Simulation summary

Al2BPAs2 (space group P3m1), -0.5% biaxial strain parallel to (0001) by HSE06 → computed electronic band gap 1.16 eV
MgHfPtZn (space group F-43m), +0.75% biaxial strain in the (001) plane by HSE12s → computed electronic band gap 0.00 eV
ordered Mg0.6Hg0.4O (space group Immm) by PBEsol → computed electronic band gap 0.00 eV
IrPd (space group P4/mmm) by r²SCAN+rVV10 → computed electronic band gap 0.00 eV